PBEsol on r2SCAN geometries run on Ta substituting for Cu in amorphous Cu50Ta50, mean over sites (remark: not checked against measurements; a learned potential made the glass; only 1 site gave a value; sites were chosen for an easy hop of the host's atom) finished: solute–vacancy binding energy for an adjacent Cu vacancy (positive = attraction) = -0.13 eV
r2SCAN run on Li substituting for Cu in amorphous Cu50Ta50, mean over sites (remark: not checked against measurements; a learned potential made the glass; only 2 sites gave a value; sites were chosen for an easy hop of the host's atom) finished: solute–vacancy binding energy for an adjacent Cu vacancy (positive = attraction) = 0.01 eV